First-principles data

Within ωB97X-D3(BJ), the gas-phase protolysis Pt(CH3)3Cp + HBr → Pt(CH3)2CpBr + CH4 is found to have a relative entropy ΔS of the singlet TS in step 1 of 2 at 298 K and 1 bar (separated reactants as zero) of -162.3 J/(mol K) and a zero-point part of the activation enthalpy with respect to the separated reactants in step 1 of the 2-step singlet mechanism of 3.8 kJ/mol. Within ωB97X-D3(BJ), the gas-phase ligand exchange Ir(acac)(cod) + Al(CH3)3 → Ir(CH3)(cod) + Al(acac)(CH3)2 (acac: acetylacetonate, cod: 1,5-cyclooctadiene) is found to have a relative entropy ΔS of the singlet TS in step 1 of 2 at 298 K and 1 bar (separated reactants as zero) of -203.7 J/(mol K) and a zero-point part of the activation enthalpy with respect to the separated reactants in step 1 of the 2-step singlet mechanism of 5.6 kJ/mol. Within ωB97X-D3(BJ), the gas-phase ligand exchange Ir(Me-amd)(CO)2 + Si2H6 → IrH(CO)2 + CH3NC(CH3)N(CH3)SiH2SiH3 (Me-amd: N,N'-dimethylacetamidinate) is found to have a relative entropy ΔS of the singlet TS in step 1 of 2 at 298 K and 1 bar (separated reactants as zero) of -178.2 J/(mol K) and a zero-point part of the activation enthalpy with respect to the separated reactants in step 1 of the 2-step singlet mechanism of 4.0 kJ/mol. Within ωB97X-D3(BJ), the gas-phase protolysis Rh(CH2CHCH2)(CO)2 + PH3 → Rh(PH2)(CO)2 + CH3CHCH2 is found to have a relative entropy ΔS of the singlet TS in step 1 of 2 at 298 K and 1 bar (separated reactants as zero) of -155.4 J/(mol K) and a zero-point part of the activation enthalpy with respect to the separated reactants in step 1 of the 2-step singlet mechanism of 4.3 kJ/mol. the gas-phase oxidative addition of SiH2Cl2 to IrCl3 to form IrH(SiHCl2)Cl3 was studied in ωB97X-D3(BJ), where its relative entropy of the step-1-of-2 transition state with respect to the separated reactants at 298 K and 1 bar, triplet pathway equals -175.9 J/(mol K) and its zero-point part of the transition-state enthalpy, triplet route, step 1 of 2, relative to infinitely separated reactants equals 2.3 kJ/mol. Within ωB97X-D3(BJ), Ru(dmbd)(CO)$_{2}$(g) + PH$_{3}$(g) → RuH(dmbd)(PH$_{2}$)(CO)$_{2}$(g) (oxidative addition) (dmbd: 2,3-dimethylbutadiene) is found to have a relative entropy ΔS of the singlet TS in step 2 of 2 at 298 K and 1 bar (separated reactants as zero) of -163.6 J/(mol K) and a zero-point part of the activation enthalpy with respect to the separated reactants in step 2 of the 2-step singlet mechanism of 5.0 kJ/mol. Within ωB97X-D3(BJ), the gas-phase ligand exchange Pt(CH3)2(cod) + AlI3 → Pt(CH3)(cod)I + Al(CH3)I2 (cod: 1,5-cyclooctadiene) is found to have an entropy of the singlet-path transition state relative to the isolated reactants at 298 K and 1 bar of -201.1 J/(mol K) and a ΔZPE‡ (singlet path, relative to separated reactants) of 3.8 kJ/mol. Within ωB97X-D3(BJ), the gas-phase oxidative addition of PH$_{3}$ to Ni(CO)$_{3}$ to form NiH(PH$_{2}$)(CO)$_{3}$ is found to have a relative entropy ΔS of the singlet TS in step 2 of 2 at 298 K and 1 bar (separated reactants as zero) of -142.3 J/(mol K) and a zero-point part of the activation enthalpy with respect to the separated reactants in step 2 of the 2-step singlet mechanism of 3.6 kJ/mol. Within ωB97X-D3(BJ), the gas-phase protolysis Ru(C2H5)Cp(CO)2 + H2O2 → Ru(OOH)Cp(CO)2 + C2H6 is found to have a relative entropy ΔS of the singlet TS in step 2 of 2 at 298 K and 1 bar (separated reactants as zero) of -153.2 J/(mol K) and a zero-point part of the activation enthalpy with respect to the separated reactants in step 2 of the 2-step singlet mechanism of 2.1 kJ/mol. Within ωB97X-D3(BJ), the gas-phase reaction of Ir(hfac)(CO)$_{2}$ with N$_{2}$H$_{4}$ giving Ir(NH$_{2}$NH)(CO)$_{2}$ and hexafluoroacetylacetone (enol form) (Hhfac: hexafluoroacetylacetone (enol), hfac: hexafluoroacetylacetonate) is found to have a relative entropy ΔS of the singlet TS in step 1 of 2 at 298 K and 1 bar (separated reactants as zero) of -170.8 J/(mol K) and a zero-point part of the activation enthalpy with respect to the separated reactants in step 1 of the 2-step singlet mechanism of 5.8 kJ/mol. Within ωB97X-D3(BJ), the gas-phase protolysis Ru(C2H5)Cp(CO)2 + CH3OH → Ru(CH3O)Cp(CO)2 + C2H6 is found to have a relative entropy ΔS of the singlet TS in step 2 of 2 at 298 K and 1 bar (separated reactants as zero) of -141.3 J/(mol K) and a zero-point part of the activation enthalpy with respect to the separated reactants in step 2 of the 2-step singlet mechanism of 1.8 kJ/mol. the gas-phase ligand exchange SnCl2 + SiF4 → SnClF + SiClF3 was studied in ωB97X-D3(BJ), where its relative entropy ΔS of the singlet TS in step 1 of 2 at 298 K and 1 bar (separated reactants as zero) equals -160.7 J/(mol K) and its zero-point part of the activation enthalpy with respect to the separated reactants in step 1 of the 2-step singlet mechanism equals 1.7 kJ/mol. the bimolecular gas-phase exchange BBr$_{3}$ + Al(CH$_{3}$)$_{2}$Cl → BBr$_{2}$Cl + Al(CH$_{3}$)$_{2}$Br was studied in ωB97X-D3(BJ), where its relative entropy ΔS of the singlet TS in step 1 of 2 at 298 K and 1 bar (separated reactants as zero) equals -172.3 J/(mol K) and its zero-point part of the activation enthalpy with respect to the separated reactants in step 1 of the 2-step singlet mechanism equals 2.0 kJ/mol. the bimolecular gas-phase exchange Pt(CH$_{2}$CHCH$_{2}$)$_{2}$ + Si$_{2}$H$_{6}$ → PtH(CH$_{2}$CHCH$_{2}$) + CH$_{2}$CHCH$_{2}$SiH$_{2}$SiH$_{3}$ was studied in ωB97X-D3(BJ), where its relative entropy ΔS of the singlet TS in step 1 of 2 at 298 K and 1 bar (separated reactants as zero) equals -162.3 J/(mol K) and its zero-point part of the activation enthalpy with respect to the separated reactants in step 1 of the 2-step singlet mechanism equals 5.0 kJ/mol. the homogeneous gas-phase conversion of MoF$_{5}$ to Mo(N(CH$_{3}$)$_{2}$)F$_{4}$ by ligand exchange with Al(N(CH$_{3}$)$_{2}$)3 releasing Al(N(CH$_{3}$)$_{2}$)2F was studied in ωB97X-D3(BJ), where its transition-state entropy at 298 K and 1 bar (relative to the separated reactants, doublet path, step 2 of 2) equals -217.7 J/(mol K) and its zero-point contribution to the transition-state enthalpy (relative to the separated reactants, doublet path, step 2 of 2) equals 10.6 kJ/mol. the bimolecular gas-phase exchange TiBr$_{4}$ + Ga(CH$_{3}$)$_{3}$ → Ti(CH$_{3}$)Br$_{3}$ + Ga(CH$_{3}$)$_{2}$Br was studied in ωB97X-D3(BJ), where its relative entropy ΔS of the singlet TS in step 2 of 2 at 298 K and 1 bar (separated reactants as zero) equals -176.9 J/(mol K) and its zero-point part of the activation enthalpy with respect to the separated reactants in step 2 of the 2-step singlet mechanism equals 5.2 kJ/mol.